DFT results

compound, space group, method, result
Ti21N23, P4/mmm, DFT (r2SCAN), mean surface energy of the equilibrium shape 0.89 J/m²; share of the equilibrium shape on its main form of face 57 %; flatness of the equilibrium shape 2.7; elongation of the equilibrium shape 1; sphericity of the equilibrium shape 0.72; formation energy of a 5 nm particle -1.746 eV per atom
CsBa12O12, Fmmm, r2SCAN+rVV10, mean surface energy of the equilibrium shape 0.20 J/m²; share of the equilibrium shape on its main form of face 68 %